| Crystal | Symmetry | Case | Method | Remark | Formation energy [eV] |
|---|---|---|---|---|---|
| monoclinic RbBe<sub>2</sub>F<sub>5</sub> | C2, no. 5 | neutral beryllium vacancy defect (Vac<sub>Be</sub>), pure-element reservoirs, 32-atom supercell | DFT-PBEsol | - | 11.39 |
| trigonal TiMoSiC<sub>3</sub> | P3m1, no. 156 | neutral carbon antisite on the silicon site (C<sub>Si</sub>) (site 1 of 2), pure-element reservoirs, 48-atom supercell | hybrid DFT (HSE06) | doubtful: it includes the strain energy of another functional's geometry | 5.40 |
| tetragonal Ba<sub>2</sub>YAg<sub>3</sub>Bi<sub>4</sub> | P-4m2, no. 115 | neutral bismuth antisite on the silver site (Bi<sub>Ag</sub>) (4-fold site), pure-element reservoirs, 30-atom supercell | rev-vdW-DF2 | doubtful: it includes the strain energy of another functional's geometry | -0.05 |
| triclinic BiSb<sub>5</sub>SeTe<sub>8</sub> | P1, no. 1 | neutral tellurium vacancy defect (Vac<sub>Te</sub>) (site 3 of 8), pure-element reservoirs, 30-atom supercell | r²SCAN+D3(BJ) | - | 1.56 |
| Ba2GaSnP | P-1 | neutral H interstitial, 30-atom cell, from the pure elements | hybrid DFT (HSE06) | doubtful: it includes the strain energy of another functional's geometry | 0.42 |
| tetragonal TiCu<sub>4</sub>ZnAl<sub>2</sub> | P4/mmm, no. 123 | neutral aluminum antisite on the zinc site (Al<sub>Zn</sub>), pure-element reservoirs, 32-atom supercell | r²SCAN+D3(BJ)-ATM | doubtful: it includes the strain energy of another functional's geometry | -0.31 |
| triclinic BiSbSTe<sub>2</sub> | P1, no. 1 | neutral antimony vacancy defect (Vac<sub>Sb</sub>) (6-fold site), pure-element reservoirs, 30-atom supercell | MACE-MPA-0+D3(BJ) (machine-learned potential) | - | 1.17 |
| trigonal Pt<sub>2</sub>S<sub>3</sub>Se | P3m1, no. 156 | neutral selenium antisite on the sulfur site (Se<sub>S</sub>) (site 3 of 6), pure-element reservoirs, 36-atom supercell | rVV10 | - | 0.17 |
| tetragonal Ca<sub>2</sub>AuCu | P4/mmm, no. 123 | neutral gold vacancy defect (Vac<sub>Au</sub>), pure-element reservoirs, 32-atom supercell | BEEF-vdW | doubtful: it includes the strain energy of another functional's geometry | 1.67 |
| tetragonal Y<sub>2</sub>Ir<sub>4</sub>GeSi<sub>3</sub> | P-4m2, no. 115 | neutral iridium vacancy defect (Vac<sub>Ir</sub>) (site 1 of 3), pure-element reservoirs, 30-atom supercell | DFT (r2SCAN) | - | 2.54 |
| Pt2CuZn | R-3m | neutral Pt vacancy, 36-atom cell, from the pure elements | DFT-PBEsol | doubtful: it relaxed to a cell whose proportions differ from the given one's by over 8% | 1.74 |
| CuSnSbSe3 | P21/m | neutral Sb-on-Se antisite (next to 3 Cu), 24-atom cell, from the pure elements | PET-OMat-S (machine-learned potential) | - | 1.11 |